Calculated properties

1. bixbyite In2O3 (Ia-3), Na atom occupying an In lattice site (Na_{In}), charge -1, spin 1/2, on the In site with 6 O at a mean 2.18 Å, about C1 symmetry, nucleus: In with 6 O at 2.15 to 2.22 Å, 4.54 Å from the atom with the most spin: PBEsol on HSE06 geometries (remark: this charge is never the stable one) CQ(¹¹⁵In) 146 MHz, local spin population from Voronoi analysis 0.001 electrons
2. ZnGaInO4 (P2/m), complex formed by a Sn atom occupying an In lattice site and a Zn vacancy defect (Sn_{In}–Vac_{Zn}), Ga and Zn ordered in rows, charge 0, spin 1/2, on the In site with 6 O at a mean 2.19 Å, about C1 symmetry, nucleus: In with 6 O at 2.13 to 2.24 Å, 3.3 Å from the atom with the most spin: HSE06 (remark: this charge is never the stable one) CQ(¹¹⁵In) 203 MHz, nuclear quadrupole coupling asymmetry η 0.82, local spin population from Voronoi analysis -0.001 electrons, p-orbital spin population in the atom's PAW sphere -0.001 electrons